r²SCAN+rVV10 gives 1T-HfS2 a bulk modulus of 39 GPa. Experiment gives HfS2 (P-3m1) a bulk modulus of 31.9 GPa.
r²SCAN predicts that Pr24Mg7Nb [P4/mmm] (remark: 4f moments left out; the magnetic order is undecided) has a largest atomic moment of 0.30 μB, a magnetisation of 0.00 T, a size of the spin polarisation at Fermi level of 0.00 % and a lead of parallel spins over the best other order of -15 meV per magnetic atom.